At the hybrid DFT (HSE06) level, triclinic B2Li3O6Sc (space group P1) shows an εs of 10.9.
According to hybrid DFT (HSE06), orthorhombic F7KSc2 (space group Cmmm) has an εs of 9.2.
At the r2SCAN+rVV10 level, hexagonal KTe2Tl (space group P63/mmc) shows an εs of 11.3.
At the hybrid DFT (HSE06) level, rhombohedral CCdN2 (space group R-3m) shows an εs of 12.5.
According to DFT (r2SCAN), tetragonal Li2N2Si (space group I-42d) has an εs of 9.9.
At the DFT (r2SCAN) level, rhombohedral In2O6Zn3 (space group R3m) shows an εs of 13.5.
At the r2SCAN+rVV10 level, monoclinic Ba2GeP2 (space group P21/c) shows an εs of 16.8.
According to DFT (r2SCAN), Li4HfTe2I4 (space group P2/m) has an εs of 29.4.
At the r2SCAN+rVV10 level, Be2Os(CN)6 (space group Immm) shows an εs of 4.3.
According to r2SCAN+rVV10, Cs2AsCl5 (space group I4mm) has an εs of 6.6.
At the DFT (r2SCAN) level, orthorhombic O2SrZn (space group Pnma) shows an εs of 13.1.
In the lab, O2Ti (phase not stated) shows a static permittivity of 90 (ceramic, 293 K). At the DFT (PBEsol) level, monoclinic O2Ti (space group C2/m) shows an εs of 158.8.